DFT results

GGA-PBEsol run on zinc oxide (ZnO), 2D form finished: computed VBM–CBM gap = 0.73 eV
GGA-PBEsol run on LuScInN3 (Imm2, orthorhombic) (remark: doubtful) finished: E_form = -1.31 eV per atom